{"compound": "amorphous InGaZnO4 (cooled at 270 K/ps)", "system": "O atom (bonded to 1 In, 1 Ga and 2 Zn at 1.95 to 2.37 Å), defect-free, quenched sample 4", "method": "HSE06 on r2SCAN geometries", "remark": "such values missed their lab check; a learned potential made the glass", "C_Q (e²qQ/h) of ¹⁷O [MHz]": -2.74}
{"compound": "Ga2O3 (amorphous)", "system": "O atom (bonded to 4 Ga at 1.91 to 2.24 Å), quenched structure 4, no defects", "method": "r2SCAN meta-GGA", "remark": "such values missed their lab check; a learned potential made the glass", "C_Q (e²qQ/h) of ¹⁷O [MHz]": 1.14, "EFG asymmetry parameter η": 0.86}
{"compound": "a-In–Ga–Zn–O with cation ratio In:Ga:Zn = 3:1:2", "system": "O atom (bonded to 2 In and 1 Ga; 3.21 Å from the defect) at an O vacancy holding one H (charge +1; as H on metal; the missing O was bonded to 3 In and 1 Zn; nearest metals Zn at 2.0 Å, In at 2.2 Å, In at 2.5 Å, In at 2.5 Å and In at 3.6 Å)", "method": "r2SCAN meta-GGA", "remark": "such values missed their lab check; a learned potential made the glass", "C_Q (e²qQ/h) of ¹⁷O [MHz]": 5.31, "EFG asymmetry parameter η": 0.41}
{"compound": "a-In–Ga–Zn–O with cation ratio In:Ga:Zn = 5:1:3", "system": "O atom (bonded to 1 Ga and 3 Zn; to 1 Ga and 2 Zn without the defect; 2.38 Å from the defect) at interstitial H (charge -1; as H on metal; nearest metals Zn at 1.7 Å, Ga at 1.7 Å, Zn at 2.8 Å, Zn at 2.9 Å and Ga at 3.1 Å)", "method": "HSE06 on r2SCAN geometries", "remark": "such values missed their lab check; a learned potential made the glass; usually not the lowest form at this charge; includes a lasting rearrangement of the glass; the sign means little, as η is near 1", "C_Q (e²qQ/h) of ¹⁷O [MHz]": 1.70}
{"compound": "amorphous In-Ga-Zn oxide (In:Ga:Zn = 1:1:2)", "system": "O atom (bonded to 1 In, 1 Ga and 2 Zn; 2.97 Å from the defect) at an O vacancy holding one H (charge +1; as H on metal; the missing O was bonded to 2 In and 2 Zn; nearest metals Zn at 1.8 Å, In at 2.1 Å, In at 2.3 Å, Zn at 2.5 Å and In at 3.1 Å)", "method": "r2SCAN meta-GGA", "remark": "such values missed their lab check; a learned potential made the glass", "C_Q (e²qQ/h) of ¹⁷O [MHz]": -3.17, "EFG asymmetry parameter η": 0.17}
{"compound": "a-In–Ga–Zn–O with cation ratio In:Ga:Zn = 5:1:6", "system": "O atom (bonded to 1 In, 1 Ga and 2 Zn; 2.59 Å from the defect) at an O vacancy holding one H (charge -1; as H on metal; the missing O was bonded to 1 In, 1 Ga and 1 Zn; nearest metals In at 1.7 Å, In at 2.0 Å, In at 2.3 Å, Zn at 2.3 Å and Zn at 3.7 Å)", "method": "LAK on r2SCAN geometries", "remark": "such values missed their lab check; a learned potential made the glass; the structure isn't a minimum in HSE06; metals trap two of the electrons, and in HSE06 such forms are almost never as stable as charge +1; the sign means little, as η is near 1", "C_Q (e²qQ/h) of ¹⁷O [MHz]": 2.54}
{"compound": "non-crystalline In-Zn oxide of metal composition In:Zn = 1:1", "system": "O atom (bonded to 2 In and 2 Zn; 3.94 Å from the defect) at an O vacancy holding two H (charge +2; as one H on metal and a hydroxyl; the missing O was bonded to 4 In; nearest metals In at 2.0 Å, In at 2.1 Å, In at 2.4 Å, In at 2.6 Å and In at 3.5 Å)", "method": "r2SCAN meta-GGA", "remark": "such values missed their lab check; a learned potential made the glass", "C_Q (e²qQ/h) of ¹⁷O [MHz]": -2.38, "EFG asymmetry parameter η": 0.70}
{"compound": "amorphous In-Ga-Zn oxide (In:Ga:Zn = 2:1:1)", "system": "O atom (bonded to 3 In and 1 Ga; 2.75 Å from the defect) at an O vacancy (charge 0; the missing O was bonded to 2 In, 1 Ga and 1 Zn; nearest metals Ga at 1.7 Å, In at 2.0 Å, In at 2.2 Å, Zn at 2.2 Å and Zn at 3.1 Å)", "method": "LAK on r2SCAN geometries", "remark": "such values missed their lab check; a learned potential made the glass; it may ionize in a larger cell", "C_Q (e²qQ/h) of ¹⁷O [MHz]": -2.00}